1. Ga2OY4 (100) (I4/mmm), 11.2-Å-thick slab: BEEF-vdW (remark: doubtful: it includes the strain energy of another functional's geometry) surface energy 1.08 J m⁻²
2. Ge2LaRhZn (100) (I-4m2), 8.3-Å-thick slab: optB88-vdW (remark: doubtful: it includes the strain energy of another functional's geometry) surface energy 1.28 J m⁻²
3. Co4PtNi4 (I4/mmm), (110) surface, 21.2 Å film: EAM (force field) surface energy 2.05 J m⁻²
4. B2CoCr2 (101) (P4/mbm), 9.1-Å-thick slab: SevenNet-l3i5 (machine-learned potential) surface energy 3.79 J m⁻²
5. Ag2Al2Cu (010) (Imm2), 5.6-Å-thick slab: DFT (LDA) (remark: doubtful: it includes the strain energy of another functional's geometry) surface energy 1.45 J m⁻²
6. La2Pd2RhSn3Y (010) (Amm2), 19.6-Å-thick slab: MACE-MPA-0 (machine-learned potential) surface energy 0.98 J m⁻²
7. Ga3Y4Zn (100) (Imm2), 7.9-Å-thick slab: BEEF-vdW (remark: doubtful: it includes the strain energy of another functional's geometry) surface energy 1.17 J m⁻²
8. TaPd (P4/nmm), (100) surface, 4.9 Å film: CHGNet 0.3.0 (machine-learned potential) surface energy 1.81 J m⁻²
9. Hf4N4Sc (001) (I4/m), 4.5-Å-thick slab: PET-OMat-S (machine-learned potential) surface energy 1.40 J m⁻²
10. AlNi4 (001) (I4/m), 5.3-Å-thick slab: HISS (remark: doubtful: it includes the strain energy of another functional's geometry) surface energy 2.31 J m⁻²
11. Al3Ca3IrSi2 (10-10) (P-62m), 5.9-Å-thick slab: DFT (r2SCAN) surface energy 1.23 J m⁻²
12. NSnTi2 (11-20) (R3m), 6.1-Å-thick slab: HSE12s (remark: doubtful: it includes the strain energy of another functional's geometry) surface energy 1.56 J m⁻²
13. AlGa2Sb3 (100) (Cmc2_1), 19.4-Å-thick slab: MACE-MPA-0 (machine-learned potential) surface energy 0.40 J m⁻²
14. Cu3Ni3Ti2 (10-10) (R32), 3.9-Å-thick slab: MACE-MPA-0 (machine-learned potential) surface energy 1.73 J m⁻²
15. Al2AsBP2 (11-20) (P3m1), 5.5-Å-thick slab: DFT (LDA) (remark: doubtful: it includes the strain energy of another functional's geometry) surface energy 1.07 J m⁻²
16. ZrAgAl (Cmcm), (110) surface, 9.1 Å film: r2SCAN+SOC surface energy 1.76 J m⁻²
17. AuBa3 (11-20) (R-3m), 9.2-Å-thick slab: PET-OMAD-S (machine-learned potential) surface energy 0.31 J m⁻²
18. Ba8CuGa2 (C2/m), (110) surface, 10.8 Å film: PET-OMat-S (machine-learned potential) surface energy 0.13 J m⁻²
19. Ir3Si (101) (I4/mcm), 10.9-Å-thick slab: hybrid DFT (HSE06) (remark: doubtful: it includes the strain energy of another functional's geometry) surface energy 2.64 J m⁻²
20. AlBaInTe4 (100) (P4/nbm), 12.8-Å-thick slab: hybrid DFT (HSE06) surface energy 0.18 J m⁻²
21. IrTi4Zr (010) (C2/m), 9.0-Å-thick slab: DFT-PBEsol surface energy 1.96 J m⁻²
22. CsVS3 (P-1), (100) surface, 10.3 Å film: DFT (r2SCAN) (remark: doubtful) surface energy 0.20 J m⁻²
23. Au3Sr (10-10) (R-3m), 12.1-Å-thick slab: HISS (remark: doubtful: it includes the strain energy of another functional's geometry) surface energy 0.78 J m⁻²
24. NbTi2Zn3 (110) (P4/mmm), 7.9-Å-thick slab: PET-MAD-S 1.6 (machine-learned potential) surface energy 2.01 J m⁻²